RPBE predicts that P segregant at the Σ3 (111)[1-10] STGB in bcc Mo (one solute atom per 0.69 nm²) (remark: the same calculation in r2SCAN missed its lab check) has a segregation energy at the preferred site with respect to the substitutional position in bulk Mo (negative = exothermic) of -1.64 eV.